DFT results

r²SCAN run on tetragonal Fe₂Ra₂OS₂F₂ (space group I4/mmm, tetragonal) finished: theoretical bandgap = 0.80 eV
r²SCAN run on KCuF4 (space group P4/mbm) finished: theoretical bandgap = 1.33 eV
r2SCAN+rVV10 run on triclinic Zr₂CsO₃N (space group P1̄, triclinic) finished: theoretical bandgap = 3.55 eV
HSE06 with spin-orbit coupling run on cubic AgLi₂Sb (space group F4̄3m, cubic) finished: theoretical bandgap = 0.65 eV
HSE06 run on monoclinic IrBiOS₂ (space group C2/m, monoclinic) finished: theoretical bandgap = 1.43 eV
LAK run on orthorhombic Li₂RbP (space group Pmmn, orthorhombic) finished: theoretical bandgap = 1.49 eV
PBE run on monoclinic Mo₂NbRbTe₃ (space group P2₁/m, monoclinic) finished: theoretical bandgap = 0.00 eV
r²SCAN run on CaScNi3Si4 (space group Cmcm) finished: theoretical bandgap = 0.00 eV
HSEsol run on NaTaSe2 (space group P63/mmc) finished: theoretical bandgap = 0.88 eV
HSE06 run on B9P11 (space group Pm) finished: theoretical bandgap = 0.94 eV
r2SCAN+U run on tetragonal TaCoO₄ (space group I4₁md, tetragonal), nonmagnetic calculation finished: theoretical bandgap = 2.17 eV
GW (G₀W₀@r2SCAN) run on monoclinic Ba₂SiO₆C (space group P2₁, monoclinic), start: r²SCAN finished: theoretical bandgap = 7.84 eV
r²SCAN run on rhombohedral Sn₇CdAu₂ (space group R3m, rhombohedral) finished: theoretical bandgap = 0.00 eV
PBE run on monoclinic Pb₃O₂Te (space group P2₁/m, monoclinic) finished: theoretical bandgap = 1.04 eV
HSE06 run on rhombohedral IrNaTe₂ (space group R3̄m, rhombohedral) finished: theoretical bandgap = 1.27 eV
r²SCAN run on cubic SnOsTaLi (space group F4̄3m, cubic) finished: theoretical bandgap = 0.83 eV
r²SCAN run on cubic SrSeF₆ (space group Fm3̄m, cubic) finished: theoretical bandgap = 4.97 eV
DD-r2SCANH run on hexagonal beryllium polyphosphate (BeP₂O₆) (space group P6₁, hexagonal) finished: theoretical bandgap = 11.77 eV
r²SCAN run on orthorhombic Be₄PtIr₃La (space group Imm2, orthorhombic), nonmagnetic calculation finished: theoretical bandgap = 0.00 eV
HSE06 run on monoclinic PdTeS (space group Pc, monoclinic) finished: theoretical bandgap = 0.94 eV
r²SCAN run on orthorhombic NaCa₄B₃O₉ (space group Ama2, orthorhombic) finished: theoretical bandgap = 4.86 eV
PBE run on cubic Ga₄Ni₄Ca₃ (space group I4̄3m, cubic) finished: theoretical bandgap = 0.00 eV
HSEsol run on monoclinic Be₇Se₄S₃ (space group C2, monoclinic) finished: theoretical bandgap = 3.47 eV
r²SCAN run on orthorhombic iron disilicide (FeSi₂) (space group Cmcm, orthorhombic) finished: theoretical bandgap = 0.00 eV; vs observed: FeSi2 (Cmce): band gap 0.87 eV (direct, optical absorption)
r2SCAN+rVV10 run on tetragonal CaSrO₂ (space group I4₁/amd, tetragonal) finished: theoretical bandgap = 3.92 eV
HSE06 run on tetragonal bismuth copper oxytelluride (BiCuOTe) (space group P4/nmm, tetragonal) finished: theoretical bandgap = 0.47 eV; vs observed: optical gap 0.4 eV (optical absorption)
HSE06 run on monoclinic ZnSi₂N₂Br₄ (space group P2₁, monoclinic) finished: theoretical bandgap = 4.72 eV
r2SCAN+rVV10 run on BiScO3 (space group R3c) finished: theoretical bandgap = 3.50 eV
HSE06 run on trigonal PdAgLiI₆ (space group P312, trigonal) finished: theoretical bandgap = 0.68 eV
r²SCAN run on SrTcN3 (space group C2/c) finished: theoretical bandgap = 1.91 eV
HSE06 run on monoclinic Cu₅LuS₄ (space group P2/c, monoclinic) finished: theoretical bandgap = 2.34 eV
PBE run on NiAs-type PtSb finished: theoretical bandgap = 0.00 eV; vs observed: band gap 0 eV (B8_1, a metal, no gap)